r²SCAN run on Mn3C [Cmcm] finished: Curie Weiss temperature = -173 K
HSE06 + spin-orbit coupling run on LaScTeO6 [P-31c], electron carriers finished: highest power factor over relaxation time (with a coefficient of at least 100 microvolt per K, 300 K) = 11 ×10¹⁰ W/(m K² s)
r²SCAN run on LaFeP [P4/nmm] (remark: The state that began with all its spins parallel has moments of quite other sizes, and lies 63 meV per spin above this order in r2SCAN+rVV10, which is far less than in the model. So its spins don't follow the model, and none of these values can be relied on) finished: mean spins by Hirshfeld partitioning (Fe) = 0.95 μB
r²SCAN run on AlGaN2 (10-10)/Er interface finished: interface energy = -2.57 J/m²
r2SCAN + spin-orbit coupling run on FeAuZn [P4/nmm] finished: orbital moments (spins along c, Fe) = 0.062 μB, orbital moments (spins along a, Fe) = 0.040 μB
r2SCAN+U run on AgMo(SO4)2 [C2/m] finished: distance to the next valence band of its spin = 0.03 eV
r²SCAN run on BaSrTa2O7 [Immm], neutral barium vacancy (VBa), Ba-rich finished: unrelaxed formation energy = 11.32 eV
r²SCAN run on BaHgIn3 [I4mm] finished: field gradient Vzz (Hg) = -7.10 ×10²¹ V/m², field gradient's asymmetry (Hg) = 0.00